Calculated properties

[transition-state theory on HSE06-D3(BJ)//r2SCAN+rVV10] a-SiO₂ slab with 4.1 surface OH per nm², reaction [C2H3O2]* + Hf(NEtMe)4 → NEtMe* + [C2H3O2]Hf(NEtMe)3 (Hf(NEtMe)4 = tetrakis(ethylmethylamido)hafnium) at a full inhibitor layer of acetic acid (bound by AcOH + OH* → C2H3O2* + H2O; 3.4 per nm²), 1.45 nm² surface unit cell, gas-phase pressure of 10 Pa (remark: not checked against measurements; an unconfirmed saddle; one patch of a glass that a learned potential made; the slab has a lower form; with estimated vibrations): log10 of the rate constant of the reaction from the adsorbed state in s⁻¹ (250 °C) = 4.6